Compound & Case & Theory & Remark & Mean tilt of the tails from the surface normal [degrees] \\
\hline
clean GaN(10$\bar{1}$0) surface & ordered monolayer of the phosphonic acid C12H27O3P (R-PO(OH)2 → RPO3H* + H*, R = dodecyl, H* on a surface anion), molecular coverage 2.43 nm⁻², 2 per periodic cell & rev-vdW-DF2 & this kind of calculation missed its lab check; such tilts were far too large; protons moved, so the layer isn't quite the equation's product & 63.5 \\
bare θ-TaN(0001), Ta termination & ordered monolayer of the carboxylic acid C9H18O2 (R-COOH → RCOO* + ½ H2, R = octyl), molecular coverage 3.84 nm⁻², 2 per periodic cell & rev-vdW-DF2 & this kind of calculation missed its lab check; such tilts were far too large; a carboxylate has bent over, and binds through its carbon too & 46.5 \\
diamond(111) with each outermost C atom bearing one H & ordered monolayer of the alkyne C14H26 (C-H* + R-C≡CH → C-CH=CHR*, R = dodecyl), molecular coverage 5.21 nm⁻², 2 per periodic cell & rev-vdW-DF2 & this kind of calculation missed its lab check; such tilts were far too large & 26 \\
pristine (111) facet of Al & ordered monolayer of the thiol C6HF5S (R-SH → RS* + ½ H2, R = pentafluorophenyl), molecular coverage 3.63 nm⁻², 2 per periodic cell & rev-vdW-DF2 & this kind of calculation missed its lab check; such tilts were far too large & 35.5 \\
bare Ti(0001) & ordered monolayer of the carboxylic acid C13H26O2 (R-COOH → RCOO* + ½ H2, R = dodecyl), 5.39 molecules per nm², 2 per cell & rev-vdW-DF2 & this kind of calculation missed its lab check; r2SCAN+rVV10's magnetism here may be an artefact; such tilts were far too large; a carboxylate has bent over, and binds through its carbon too; without spin, though the layer may be magnetic & 28 \\
uncovered (110) surface of TiO$_2$ with the rutile structure & ordered monolayer of the sulfonic acid C10H5F17O3S (R-SO3H → RSO3* + H*, R = 1H,1H,2H,2H-perfluorodecyl, H* on a surface anion), molecular coverage 2.09 nm⁻², 2 per periodic cell & rev-vdW-DF2 & this kind of calculation missed its lab check; sensitive to the slab's thickness; such tilts were far too large & 60 \\
bare MgO(100) & ordered monolayer of the sulfonic acid C12H26O3S (R-SO3H → RSO3* + H*, R = dodecyl, H* on a surface anion), 4.55 molecules per nm², 2 per cell & rev-vdW-DF2 & this kind of calculation missed its lab check; such tilts were far too large & 39 \\
bare Cu(110) & ordered monolayer of the amine C6H7N (R-NH2 → RNH2*, R = phenyl), 3.19 molecules per nm², 2 per cell & rev-vdW-DF2 & this kind of calculation missed its lab check; such tilts were far too large & 53 \\